First-principles data

Be$_3$Se$_4$Zn [Pmn2$_1$] was studied in r2SCAN+rVV10, where its V/N equals 18 Å3/atom.

Ir$_2$O$_7$Tl$_2$ [P3$_1$21] was studied in DFT-r2SCAN, where its B$_0$ equals 165 GPa.

Within r2SCANh, CrFeNiO$_6$Sn [R3] is found to have a largest atom-resolved magnetic moment of 3.96 Bohr magnetons, a magnetization of 0.00 T and a FM stabilisation energy against the most favourable competing order of -44 meV per magnetic atom.

Within DFT-r2SCAN, BaCu$_2$O$_5$Sc$_2$Sr$_2$Te$_2$ [I4/mmm] is found to have a net magnetic moment μ of 0.0 μB per atom.

The (001) surface plane of F$_2$Ge$_3$Se$_5$ [P$\bar{1}$] was studied in band alignment in G0W0 (on r2SCAN's bands), where its ionisation energy of the most stable surface (G₀W₀) equals 8.43 eV and its electron affinity χ at the G_0W_0 level equals 5.56 eV.

Within RPBE, the (221) surface of Mn3Ir5 [Cmmm] is found to have a DFT-RPBE adsorption energy E$_{ads}$ of H of -0.49 eV.

Mg2CdB30C6N24 [P-3] was studied in DFT-HSE06, where its calculated minimum direct band gap equals 2.16 eV and its calculated band gap with SOC equals 1.83 eV.

Within r2SCAN+rVV10, GaOSbSr [Pnma] is found to have a ρ$_{calc}$ of 4.97 g cm⁻³, a decomposition energy ΔE$_d$ (compound minus competing phases) of 61 meV atom⁻¹ and a cohesive energy of 4.27 eV/atom.

Within r2SCAN+rVV10, SnTa$_2$ [P4/nmm] is found to have a ρ$_{calc}$ of 13.91 g cm⁻³, a cohesive energy of 6.72 eV/atom and a density of states at the Fermi level of 0.469 per eV per atom.

A neutral Al monovacancy in Al$_{17}$K$_{15}$Se$_{32}$ [P1] was studied in DFT-r2SCAN, where its ΔM$_{tot}$ per vacancy equals 0.00 Bohr magnetons.

AsB$_2$P [P3m1] was studied in r2SCAN+rVV10, where its net magnetic moment μ equals 0.0 μB per atom.

Within DFT-r2SCAN, CaGa$_3$LaO$_7$ [Cmm2] is found to have a net magnetic moment μ of 0.0 μB per atom.

Ca$_2$O$_4$Pb [Fd$\bar{3}$m] was studied in DFT-r2SCAN, where its rigidity modulus equals 43 GPa and its Young's modulus of elasticity equals 113 GPa.

Within HSEsol, Br$_{36}$Mg$_6$PdTi$_5$ [P321] is found to have a calculated band gap with SOC of 2.12 eV, a ρ$_{calc}$ of 4.00 g cm⁻³ and a decomposition energy ΔE$_d$ (compound minus competing phases) of 9 meV atom⁻¹.

Zn24Be7SnTe32 [P-43m] was studied in HSEsol, where its calculated energy gap equals 1.6 eV.

Within DFT-PBEsol, NpPt$_3$ [P6$_3$/mmc] is found to have a V/N of 17 Å3/atom.